DFT results

Q: What does PW91 give for the (110) face of zinc-blende SiGe [F4̄3m, #216] (7.9 Å film with H-terminated surfaces) (remark: doubtful: it includes the strain energy of another functional's geometry)?
A: The surface energy referenced to the bulk and molecular H₂ is 0.103 J m-2.

Task: estimate the revPBE result for the (111) face of Si-I (9.4 Å film with H-terminated surfaces) (remark: doubtful: it includes the strain energy of another functional's geometry).
Answer: surface energy referenced to the bulk and molecular H₂ 0.119 J m-2

Q: What does DFT (LDA) give for the (001) face of orthorhombic SnGe [Pmma, #51] (12.3 Å film with H-terminated surfaces)?
A: The surface energy referenced to the bulk and molecular H₂ is 0.526 J m-2.

Task: estimate the PET-OMAD-S (machine-learned potential) result for the (101̄1) face of hexagonal diamond (C) (16.4 Å film with H-terminated surfaces).
Answer: surface energy referenced to the bulk and molecular H₂ -1.002 J m-2

Task: estimate the MACE-MPA-0 (machine-learned potential) result for the (110) surface of 3C-SiC [F-43m] (4.6 Å film, hydrogen-capped).
Answer: surface energy referenced to the bulk and molecular H₂ -0.455 J m-2

Task: estimate the DFT-PBE result for the (100) surface of SnSi2Ge3 [I-4m2] (8.2 Å film, hydrogen-capped).
Answer: surface energy referenced to the bulk and molecular H₂ 0.263 J m-2

Task: estimate the DFT-PBE result for the (001) face of diamond-cubic Ge [Fd3̄m, #227] (17.3 Å film with H-terminated surfaces).
Answer: surface energy referenced to the bulk and molecular H₂ 0.632 J m-2

Q: What does DFT-PBE give for the (100) face of orthorhombic Ge₅Si [Imm2, #44] (6.0 Å film with H-terminated surfaces) (remark: doubtful: it includes the strain energy of another functional's geometry)?
A: The surface energy referenced to the bulk and molecular H₂ is 0.320 J m-2.

Task: estimate the PET-MAD-S 1.6 (machine-learned potential) result for the (010) face of orthorhombic SnSi₇ [Cmm2, #35] (14.3 Å film with H-terminated surfaces).
Answer: surface energy referenced to the bulk and molecular H₂ 0.455 J m-2

Q: What does DFT-PBEsol give for the (100) face of tetragonal Ge₅Sn [I4̄m2, #119] (4.1 Å film with H-terminated surfaces)?
A: The surface energy referenced to the bulk and molecular H₂ is 0.363 J m-2.

Task: estimate the PET-OMat-S (machine-learned potential) result for the (111) surface of alpha-Sn [Fd-3m] (3.8 Å film, hydrogen-capped).
Answer: surface energy referenced to the bulk and molecular H₂ 0.310 J m-2

Q: What does DFT-PBEsol give for the (100) face of orthorhombic SnSi₃ [Pmma, #51] (5.9 Å film with H-terminated surfaces)?
A: The surface energy referenced to the bulk and molecular H₂ is 0.173 J m-2.